First-principles data

Formula & Space group & Case & Method & Remark & Result \\
\hline
GaInO₄Zn & P2/m & indium vacancy neighboring tungsten at the indium position, cation-ordered phase, lowest-total-energy configuration at each defect charge & r2SCAN & the supercell may bias an open shell's anisotropy; not checked against measurements & lowest principal value of the elastic dipole (positive if it expands the crystal) (charge +1, Fermi level at the valence band top) -8.9 eV; middle principal value of the elastic dipole (positive if it expands the crystal) (charge +1, Fermi level at the valence band top) -5.0 eV; highest principal value of the elastic dipole (positive if it expands the crystal) (charge +1, Fermi level at the valence band top) 6.9 eV \\
4H-CSi & - & carbon vacancy neighboring nitrogen at the carbon position, in the most stable geometry along its diffusion pathway & PBEsol & a rival form or path lies close; the pair may not be bound; the supercell may bias an open shell's anisotropy; not checked against measurements & lowest principal value of the elastic dipole (positive if it expands the crystal) (charge +2, Fermi level at the valence band top) -11.8 eV; middle principal value of the elastic dipole (positive if it expands the crystal) (charge +2, Fermi level at the valence band top) -6.2 eV; highest principal value of the elastic dipole (positive if it expands the crystal) (charge +2, Fermi level at the valence band top) 3.1 eV \\
polar orthorhombic HfO₂ & Pca2₁ & hafnium vacancy neighboring fluorine at the oxygen position, lowest formation energy configuration for each q & r2SCAN & not checked against measurements & lowest principal value of the elastic dipole (positive if it expands the crystal) (charge -3, Fermi level at the valence band top) 3.8 eV; middle principal value of the elastic dipole (positive if it expands the crystal) (charge -3, Fermi level at the valence band top) 12.5 eV; highest principal value of the elastic dipole (positive if it expands the crystal) (charge -3, Fermi level at the valence band top) 14.6 eV \\
Si-I & - & substitutional boron impurity neighboring a substitutional arsenic impurity, lowest formation energy configuration for each q & r2SCAN & - & lowest principal value of the elastic dipole (positive if it expands the crystal) (charge 0) -9.5 eV; middle principal value of the elastic dipole (positive if it expands the crystal) (charge 0) -9.5 eV; highest principal value of the elastic dipole (positive if it expands the crystal) (charge 0) -8.6 eV \\
α-Al2O3 & R-3c & F on O's site, in its lowest form at each charge & HSE06 & not checked against measurements & lowest principal value of the elastic dipole (positive if it expands the crystal) (charge +1, Fermi level at the valence band top) -2.0 eV; middle principal value of the elastic dipole (positive if it expands the crystal) (charge +1, Fermi level at the valence band top) 1.3 eV; highest principal value of the elastic dipole (positive if it expands the crystal) (charge +1, Fermi level at the valence band top) 8.2 eV \\